Q: What does rVV10 give for a nanosheet of MgSiTe3 (space group R3m) (2L) (remark: doubtful)?
A: The electron work function is 4.96 eV.

Task: estimate the PBE+D3(BJ) result for the Ag_Sn defect (site 2 of 2) in a sheet of Sn3CdO4 (16.7% Ag-doped) (remark: doubtful).
Answer: electron work function 4.91 eV

Q: What does r²SCAN give for the (311) face of Al2Pd (space group Fm-3m) (film 5.3 angstroms in thickness)?
A: The electron work function is 4.48 eV.

Q: What does PBEsol give for a sheet of NbWS4 (space group Cm) (1 layer)?
A: The electron work function is 6.00 eV.

Task: estimate the PBE result for the (110) surface of GdO (space group F-43m) (5.7 Å film) (remark: not the ground state).
Answer: electron work function 2.83 eV

Task: estimate the PBE result for the (010) face of W3Nb (space group Cmmm) (film 9.0 angstroms in thickness).
Answer: electron work function 4.67 eV

Task: estimate the r²SCAN result for the (11-20) face of IrRu (space group R-3m) (film 5.4 angstroms in thickness).
Answer: electron work function 4.85 eV

Task: estimate the LDA result for the (111) face of AlSc3 (space group Pm-3m) (film 12.6 angstroms in thickness).
Answer: electron work function 3.92 eV